formula & symmetry & case & method & remark & result \\
\hline
ordered In₀.₂₅Al₀.₇₅P & P-43m & Agᵢ center, an ordered alloy & DD-RSH-CAM & a lower state may be missing; less sure for a partly filled d or f shell; a charge may not be stable; this method missed its lab check & transition level ε(+/−) measured from the VBM 2.45 eV; transition level ε(+/−) measured down from the CBM 0.10 eV \\
O adatom on Ir(211) precovered with 12.8 F atoms per nm² & - & 1.09 nm² cell & rev-vdW-DF2 & the layer rearranges into a higher form than its reference, and a lower one may exist & shortest O–Ir bond length between adsorbate and surface 1.89 Å \\
La- and Ta-codoped o-HfO₂ (Pca2₁), La at 6.25% and Ta at 6.25% of the cation sublattice & - & (001) film at 0% biaxial strain, one quasi-random Hf28La2Ta2O64 cell, lowest unconstrained path found for polarization reversal in 32 formula units & r2SCAN+rVV10 & - & transition-state cell volume normalised by the number of cation sites 33.72 Å3; calculated band gap (at the transition state) 4.2 eV \\
formation of BF₂(OOH) and Si(OH)₄ from H₂O₂ and Si(OH)₃(OBF₂) in aqueous solution & - & undissociated molecules at 1 mol/L in pure water, no explicit solvent & ωB97M-V/SMD//B3LYP-D4 & checked against only a few measurements & ΔG of reaction (25 °C) 12.8 kJ/mol; Δ_rE (electronic) 19.6 kJ/mol \\
clean surface of Al₂O₃ in the amorphous phase & - & surface Al atom (bonded to 4 O, and to Cl of the adsorbate; 1.0 Å below the adsorbate-free surface's top heavy atom) beside intact adsorbed ZrCl4, coverage 0.90 per nm² & r2SCAN ΔSCF on r2SCAN+rVV10 geometries & its lab check passed, but had no case like this; one small patch, and a learned potential made the glass; at best metastable, as a reacted form is lower & ΔBE(Al 2p3/2) vs. the substrate peak 0.53 eV; initial-state contribution to the Al 2p3/2 core-level shift relative to the substrate peak 0.62 eV; Al 2p3/2 final-state shift vs. the substrate line -0.09 eV \\
diamond(100)-(2×1), with one H on each dimer atom, after replacing 7.9 H per nm² by Br & - & removal of one surface atom as CBr(g), 1.01 nm² cell & r2SCAN+rVV10 & not checked against measurements; an upper bound & E_rem, lowest value among the sites found, any ligands sourced from the surface 9.05 eV \\
amorphous Sc2O3 & - & reaction Sc-O + HF → Sc-F + H-O of one molecule with one Sc-O bond, at one 2.06 Å bond picked for a low transition state, with the attacked Sc bonded to 6 O, and the leaving O to 4 Sc at angles of 98°, 103° and 145° to the bond, in the product & r2SCAN+rVV10 & a learned potential made the glass; other bonds change too; the molecule falls apart with no barrier; the attacked bond doesn't fully break & distance between the attacked Sc and the leaving O 2.16 Å; distance between the attacked Sc and the F of the molecule 2.54 Å; distance d(F–H) between the molecule's F and the H being transferred 3.16 Å; O···H distance (leaving atom to transferred atom) 0.98 Å \\
fluorinated w-ZnO(10-10) (11.9 F/nm²) & - & ligand transfer F* + SiI(CH3)3 → I* + SiF(CH3)3, which hands I to a top Zn atom (originally bonded to 4 F and 1 O), 1.34 nm² cell & rev-vdW-DF2//r2SCAN+rVV10 & not checked against measurements; the surface is metastable, as it has a lower form & energy of adsorption before the reaction step (negative if bound) -0.54 eV; reaction energy from the separated reactants to the separated products -1.28 eV; E(adsorbed products) − E(separated reactants) -1.69 eV; desorption energy (E_des) of the gas-phase product 0.41 eV \\
Sb₂Te₃ & - & knocked-on antimony atom, tetradymite structure, bonded to 6 Te, 140-atom cell at 0 K, at r2SCAN+rVV10's lattice, kicked about 3° off [000-1], 49° from pointing at a bonded neighbour, on a line that passes 2.3 Å from the Sb atom 4.0 Å ahead, one trajectory after a recoil of 5.76 eV & r2SCAN molecular dynamics & - & ΔE_pot at 76.64 fs (relative to the pristine crystal) 3.06 eV; ΔE_pot at 114.14 fs (relative to the pristine crystal) 4.00 eV; ΔE_pot at 174.14 fs (relative to the pristine crystal) 3.98 eV; ΔE_pot at 256.64 fs (relative to the pristine crystal) 4.48 eV; ΔE_pot at 384.14 fs (relative to the pristine crystal) 3.93 eV; ΔE_pot at 579.14 fs (relative to the pristine crystal) 3.92 eV \\
Ru & Fm-3m & in compression along [110], other stresses relaxed & r²SCAN & past the first instability in r2SCAN & interatomic distance of the Ru-Ru neighbours stretched most by the load at 16% strain in compression 2.775 Å \\
polar Pca2₁ Hf₀.₅Zr₀.₅O₂ containing Ca on 6.25% of cation sites together with compensating O-site vacancies on 3.12% of O sites & - & (001) film at +2% biaxial strain, one quasi-random Hf15Zr15Ca2O62 cell, uniform polarization reversal through the tetragonal structure & r2SCAN+rVV10 & not checked against measurements; the tetragonal structure is distorted; the reversed state isn't stable & barrier to reach the tetragonal phase 30.3 meV per formula unit \\
the reaction Zr(N(CH3)2)(Cp)* → Zr(N(CH3)2)* + (Cp)* on Al-terminated D023-ZrAl3(110) & - & - & rev-vdW-DF2 & this method puts whole depositions too far uphill & surface reaction energy ΔE, each adsorbate in its own cell 1.66 eV \\
one H2 molecule on free-standing monolayer 1H-MoSe2 with a vacancy of one Mo and three of its Se neighbours (cut from the upper face) & - & - & r2SCAN+rVV10 & r2SCAN+rVV10 missed its lab check on the few such cases measured; the defect has reconstructed, with an atom moved to another site; one such state, which may not be the lowest & energy relative to the free gas, dissociated and chemisorbed -0.241 eV \\
amorphous SiO2 with 4.1 OH per nm² & - & band of the antisymmetric Si-O stretch of OH bonded to Si (mixed with the bend of OH bonded to Si; one mode per cell) at the reacting site before the step O-H* + HfCl4 → O-HfCl3* + HCl, 1.5 nm² cell & GGA-PBEsol & not checked against measurements; one small patch, and a learned potential made the glass & infrared intensity I_⊥ (per cell, field perpendicular to the surface plane) 1.9 km/mol \\
vitreous GeSe₂ & - & one NH3 molecule, at one cell's lowest site, centred 2.62 Å from the nearest atom of the undisturbed glass, closest contact N to Ge 2.25 Å & r2SCAN+rVV10 & not checked against measurements; a learned potential made the glass & solution energy (relative to the free gas, negative if bound) -0.55 eV; zero-point correction to the dissolution energy 0.11 eV \\
gas-phase ligand exchange Mo(CH2CHCH2)Cp(CO)2 + AlI3 → MoCpI(CO)2 + Al(CH2CHCH2)I2 & - & - & PW6B95-D3(BJ)//ωB97X-D3(BJ) & not checked against measurements & H(TS) − ΣH(isolated starting reactants) at 298 K for step 1 of 2 on the singlet path 32.3 kJ/mol \\
a-InGaZnO₄ model prepared by cooling at 270 K/ps & - & O atom (neighbours Zn at 2.03 Å (which has 5 O), In at 2.05 Å (6 O), In at 2.14 Å (4 O); 3.57 Å from the defect) at an O vacancy with one H 3.0 Å away (charge -1; as H on metal; the missing O was bonded to 1 In, 1 Ga and 1 Zn; the metals nearest to the vacant site are Zn at 1.6 Å, In at 2.0 Å, Ga at 2.5 Å, Zn at 3.1 Å and Zn at 3.5 Å) & LAK on r2SCAN geometries & such values missed their lab check; a learned potential made the glass; it may ionize in a larger cell; metals trap two of the electrons, and in HSE06 such forms are almost never as stable as charge +1; includes a lasting rearrangement of the glass & ¹⁷O NMR quadrupolar coupling parameter C_Q 4.76 MHz; quadrupolar asymmetry parameter η_Q 0.07 \\
amorphous In2O3 & - & O atom (neighbours In at 2.10 Å (which has 5 O), In at 2.15 Å (5 O), In at 2.17 Å (6 O), In at 2.18 Å (6 O)), defect-free, quenched sample 6, 1 eV broadening, energy scale calibrated to ZnO's measured peak & LAK with a full core hole on r2SCAN geometries & such values missed their lab check; a learned potential made the glass & photon energy at which the O K-edge absorption cross section first reaches 0.25 Mb 531.81 eV; spectral centroid E_c of the oxygen K-edge absorption in the range 528 to 548 eV 538.61 eV; 1st peak energy in O K-XANES (of 4 peaks) 533.3 eV; O K-edge NEXAFS peak energy (2nd peak out of 4) 538.7 eV; O K-edge photoabsorption peak location (no. 3 of 4) 540.9 eV; photon energy of the 4th of 4 absorption maxima at the oxygen K edge 546.3 eV \\
gas-phase dissociative ionization e⁻ + PdCp(allyl) → Pd(allyl)⁺ + Cp + 2 e⁻ & - & - & CCSD(T)//ωB97X-D3(BJ) & not checked against measurements & thermochemical threshold at 0 K 9.76 eV \\
formation of Ni* and cyclo[C(CHCH₃)CHCHCHCH]* from Ni(cyclo[C(CHCH₃)CHCHCHCH])* on the Ni₂Al₃(10-11) surface terminated by Al atoms & - & - & harmonic transition-state theory on r2SCAN+rVV10//rev-vdW-DF2 & the same calculation in rev-vdW-DF2 missed its lab check on barriers; the surface itself rearranges; a lower minimum than the products' lies just after the saddle & lg(k_rev/s⁻¹) at 300 °C, site-normalised, unit coverages 6.8 \\
amorphous gallium-zinc oxide (1:2 Ga:Zn) & - & Ga atom (bonded to 4 O; 2.67 Å from the defect) at interstitial H (charge -1; as a hydroxyl; nearest metals Zn at 2.2 Å, Zn at 2.4 Å, Zn at 2.5 Å, Zn at 2.6 Å and Zn at 2.7 Å) & r²SCAN & not checked against measurements; a learned potential made the glass; metals trap two of the electrons, and in HSE06 such forms are almost never as stable as charge +1; includes a lasting rearrangement of the glass; without the cell's charged background, about 0.2 eV higher per unit of positive charge; with the core hole its sign may differ & Ga 1s BE shift (initial state only) vs. mean Ga BE of the defect-free film -0.07 eV; Ga 1s binding energy shift in the initial-state approximation, relative to the same atom without the defect -0.28 eV \\
diffusion of the pair of substitutional Cu and a vacancy on N sites along the Σ13 (510)[001] symmetric tilt grain boundary in rock-salt TiN & - & - & r²SCAN & not checked against measurements; a path might leave an antisite behind & activation energy for migration along [1-50] 5.72 eV; minimum migration barrier over directions, relative to the bulk value -0.22 eV; migration barrier in the easiest direction minus the bulk's, plus the segregation energy -4.45 eV \\
H₂(ads) → 2 H(ads) on Mo(321) covered with 3.0 (CH₃)₃CN nm⁻² & - & 1.67 nm² cell & RPBE//rev-vdW-DF2 & the layer has a lower arrangement that the search missed; the layer rearranges into a higher form than its reference, and a lower one may exist; the search may have missed a lower arrangement of the layer & reverse barrier referenced to the products adsorbed separately 1.83 eV; E_TS relative to the gas-phase reactant 0.39 eV \\
[Pd(C₃H₄N₂)₂(H₂O)₂]²⁺ in aqueous solution & - & square planar, singlet, ligand bound by 2 ring N, protonated at ring N ×2; ligand, in any protonation state: pyrazole & B3LYP-D4/C-PCM with no outer waters & - & highest harmonic frequency 3787 cm^-1 \\
reaction of the H₂F₃⁻ anion with Si(CH₃)₂(NH₂)–NHSiH₃ (model compound for SiCN) that cleaves the Si–N linkage in water & - & 3 further explicit waters, etchant at 1 mol/L, associative path & ωB97M-V/SMD//B3LYP-D4 & this method missed its lab check; in ωB97M-V/SMD it lies below a neighboring minimum, so is no barrier from that side & G(TS4) − G(separated reactants) for Si-N cleavage at 25 °C -24.3 kJ/mol \\
diamond cubic Si & Fd-3m & Pt on Si's site next to Se on Si's site, charge 0, spin 1, about C3v symmetry, nucleus: Pt with 3 Si at 2.31 to 2.32 Å and 1 Se at 2.50 Å, part of the defect and with the most spin & r2SCAN on HSE06 geometries & the ground state is unsure; sensitive to the k-mesh & integrated spin magnetization in the atom's Voronoi volume 0.448 electrons \\
first transition state for Ti–O bond cleavage in Ti(OH)₃-OTi(OH)₃ (TiO₂ cluster model) by HF in water & - & no further explicit waters, etchant at 1 mol/L, a path on which the metal first binds the new group; at this point: Ti-F forms and H transfer & ωB97M-V/SMD//B3LYP-D4 & - & Ti-O Wiberg bond order (bond to the leaving group) 0.77; IAO charge on the central Ti atom 1.52 e; net atomic charge of the leaving O from IAO population analysis -0.74 e; WBI(Ti–F, forming) 0.13 \\
TaSi2 & P6222 & Be migration by the vacancy mechanism, on Si's site, paired with a vacancy of Si & RPBE on r2SCAN geometries & not checked against measurements & solute–vacancy binding energy (positive = attractive) -0.09 eV \\
substitutional Ga on an Hf site near the amorphous HfO₂/amorphous InGaZnO₄ interface & - & 5.9 Å into the amorphous HfO2 from interface 2, at a site bonded to 7 O & HISS & one site in one model; a metastable level in HSE06; the same calculation in HSE06 missed its lab check & Fermi level above the amorphous InGaZnO₄ VBM at which charge states 0 and -1 have equal formation energy 1.46 eV \\
V_N–H pair near the SiO₂/GaN heterointerface on the polar faces & - & 1.3 Å into the GaN from interface 1, the Ga face, (0001), of GaN against SiO2 & HSE & one site in one model; its depth differs with its charge & net magnetic moment (spin only) in charge state +2 0.00 μB; nearest-neighbour distance of the H atom (H–Ga), q = +2 1.523 Å; Q(H) from IAO analysis, charge state +2 -0.07 e \\
monoclinic HfO₂ & P2₁/c & nearest-neighbor W_{Hf}–Al_{Hf} pair, charge -2, spin 3/2, about C1 symmetry, nucleus: Hf with 7 O at 1.99 to 2.29 Å, 3.83 Å from the atom with the most spin & PBEsol on HSE06 geometries & hardly checked against measurements for such a metal; the isotropic part lacks core polarization & ¹⁷⁷Hf isotropic hyperfine parameter a_iso 6.92 MHz; axial part (A∥ − A_iso)/2 of the ¹⁷⁷Hf hyperfine tensor -0.53 MHz \\
amorphous phase of In-Ga-Zn-O with 1:1:2 cation stoichiometry & - & Ga atom (bonded to 4 O; 3.43 Å from the defect) at an O vacancy with one H 4.8 Å away (charge -1; as H on metal; the missing O was bonded to 1 In and 2 Zn; the metals nearest to the vacant site are In at 1.4 Å, Zn at 2.0 Å, Zn at 2.5 Å, Zn at 3.1 Å and Zn at 3.3 Å) & HSE06 on r2SCAN geometries & such values missed their lab check; a learned potential made the glass; metals trap two of the electrons, and in HSE06 such forms are almost never as stable as charge +1 & quadrupole interaction constant C_Q of the ⁷¹Ga nucleus 11.6 MHz \\